{"formula": "WC", "sg": "R3m", "case": "neutral vacant carbon site (Va_C) (site 1 of 2), 28-atom cell", "xc": "rev-vdW-DF2", "mean outward shift of the defect site's first shell of neighbours [Å]": -0.022, "largest shift of a host atom [Å]": 0.080}
{"formula": "CaCdBi4O12", "sg": "Pm", "case": "neutral vacant bismuth site (Va_Bi) (site 1 of 2), 36-atom cell", "xc": "PBEsol", "mean outward shift of the defect site's first shell of neighbours [Å]": 0.058, "largest shift of a host atom [Å]": 0.852}
{"formula": "MnGa2O4", "sg": "Fd-3m", "case": "neutral Ga vacancy, 28-atom cell", "xc": "PBE", "mean outward shift of the defect site's first shell of neighbours [Å]": 0.245, "largest shift of a host atom [Å]": 0.348}
{"formula": "In2SbAs", "sg": "P-4m2", "case": "neutral vacant antimony site (Va_Sb), under +2% of biaxial strain in the (001) plane, 32-atom cell", "xc": "PBE", "mean outward shift of the defect site's first shell of neighbours [Å]": -0.037, "largest shift of a host atom [Å]": 0.657}
{"formula": "WMoN2", "sg": "Imm2", "case": "neutral tungsten-on-molybdenum antisite (W_Mo), 32-atom cell", "xc": "PBE", "mean outward shift of the defect site's first shell of neighbours [Å]": -0.029, "largest shift of a host atom [Å]": 0.032}
{"formula": "GeBi4Te7", "sg": "P-3m1", "case": "neutral Bi vacancy (site 2 of 2), 36-atom cell", "xc": "rev-vdW-DF2", "mean outward shift of the defect site's first shell of neighbours [Å]": -0.107, "largest shift of a host atom [Å]": 0.167}
{"formula": "Pb3HgSeTe3", "sg": "Amm2", "case": "neutral lead-on-selenium antisite (Pb_Se), 32-atom cell", "xc": "r2SCAN", "mean outward shift of the defect site's first shell of neighbours [Å]": 0.121, "largest shift of a host atom [Å]": 0.272}
{"formula": "ScInAl2O6", "sg": "R3", "case": "neutral Al vacancy (site 2 of 2), 40-atom cell", "xc": "PBE", "mean outward shift of the defect site's first shell of neighbours [Å]": 0.191, "largest shift of a host atom [Å]": 0.241}